Within HSE, a (11-20)-oriented La3P2S surface (space group P-3m1, no. 164) (4.2 Å slab) is found to have a mean density of states in a window of roughly ±0.2 eV centred on E_F of 0.321 states/eV per atom. Within HSE, a (010)-oriented Hf2NbWC4 surface (space group C2/m, no. 12) (7.9 Å slab) is found to have a mean density of states in a window of roughly ±0.2 eV centred on E_F of 0.268 states/eV per atom. SrMoO4 (space group I41/amd) was studied in HSE, where its calculated bandgap equals 5.5 eV. The (101) surface of WPd5Cu4 (space group P4/mmm) (11.0 Å film) was studied in HSE, where its mean density of states in a window of roughly ±0.2 eV centred on E_F equals 0.334 states/eV per atom. ZrAuGa (space group Pnma, no. 62) was studied in SevenNet-0 (machine-learned potential) (remark: doubtful: it relaxed to a cell whose proportions differ from the given one's by over 8%; without LO-TO splitting), where its highest-frequency Γ mode without LO–TO splitting equals 213 cm-1. Within PET-OMAD-S+D3(BJ) (machine-learned potential), Bi substituting for Se (site 3 of 3) in Hf2SnSSe5 (space group Cm) (1 in 30) is found to have an energy of substitution of 1.4 eV. Within r2SCAN+D3(BJ)-ATM+SOC, a neutral Sc vacancy (5-fold site) in Sc3Pd2 (space group R-3) (30-atom cell) is found to have a mean density of states in a window of roughly ±0.4 eV centred on E_F of 0.973 states/eV per atom. a (110)-oriented W4Mo3 surface (space group C2/m, no. 12) (4.3 Å slab) was studied in r²SCAN, where its specific surface energy equals 3.5 J m⁻². Within r²SCAN, the (11-20) surface of BaZnGa (space group P63/mmc) (6.5 Å film) (remark: doubtful) is found to have a mean density of states in a window of roughly ±0.2 eV centred on E_F of 0.652 states/eV per atom. Within MS-PBEl, TiV2Si6 (space group C222) is found to have a mean density of states in a window of roughly ±0.4 eV centred on E_F of 0.354 states/eV per atom. Within HSE, a (11-20)-oriented Sc2SbS surface (space group R3m, no. 160) (7.4 Å slab) (remark: doubtful) is found to have a calculated lowest direct bandgap of 0.323 eV. A (010) slab of Co5NiGa6 (t_film ≈ 12 Å, surface ∥ parent {110}_cubic) was studied in GGA-PBEsol, where its mean density of states in a window of roughly ±0.2 eV centred on E_F equals 0.559 states/eV per atom and its maximum local spin moment equals 0.000 Bohr magnetons. A 2D sheet of SnSSe (space group C2/c, no. 15) (1 layer thick) was studied in r2SCAN+rVV10 (remark: doubtful: it includes the strain energy of another functional's geometry), where its formation energy from the elements equals -0.5 eV atom⁻¹. Within r²SCAN, a neutral Se vacancy (V_{Se}) (next to 3 Cr) in Cr3GaTiSe8 (space group R3m, no. 160) (periodic cell with 26 atoms) is found to have a mean radial shift ⟨Δr⟩ of the defect's first neighbours (negative if inward) of 0.081 Å and a maximum displacement of a host atom from its unrelaxed position of 0.081 Å. Au at the Ni position (Au_{Ni}) in Ni2VPO7 (space group Cm, no. 8) (1 of 6 replaced) was studied in r2SCAN-L (remark: doubtful: it includes the strain energy of another functional's geometry), where its energy of substitution equals 2.8 eV. The (100) surface of ZrNb2C2 (space group Immm) (9.7 Å film) was studied in BEEF-vdW, where its vacuum work function equals 3.7 eV.